{"compound": "Ga2Si2S3O3", "space_group": "P1", "method": "r²SCAN", "remark": "without LO-TO splitting", "maximum zone-center phonon frequency (no LO-TO splitting) [cm^-1]": 964}
{"compound": "rhombohedral SrNiMn2", "space_group": "R3m", "method": "HSE", "remark": "not the ground state; without LO-TO splitting", "maximum zone-center phonon frequency (no LO-TO splitting) [cm^-1]": 234}
{"compound": "AgBi3S6", "space_group": "P-1", "system": "-1.6% uniaxial strain along [010]", "method": "GGA-PBEsol", "remark": "without LO-TO splitting", "maximum zone-center phonon frequency (no LO-TO splitting) [cm^-1]": 341}
{"compound": "full-Heusler TiFe2Ge", "space_group": "Fm-3m", "method": "GGA-PBEsol", "remark": "without LO-TO splitting", "maximum zone-center phonon frequency (no LO-TO splitting) [cm^-1]": 301}